Computed values

- trigonal magnesium cadmium mercury telluride (Mg2CdHgTe4) in P3m1: TASK conduction-band effective mass 0.14 m₀
- tetragonal Sc-Hf-Ir compound ScHf2Ir3 in P4/mmm: DFT (LDA) density of electronic states g(E) within roughly 0.2 eV on either side of the Fermi level 0.593 states/eV per atom
- monoclinic strontium aluminum oxide (SrAl4O7) in C2/c, +2% biaxial strain in the (001) plane: DFT (PBEsol) strain-induced change in total energy 6.079 meV per atom, half-trace of the in-plane stress tensor (compression negative) 3.612 GPa
- orthorhombic radium gold chloride (RaAu2Cl6) in Immm: DFT (PBEsol) bulk modulus B_0 32 GPa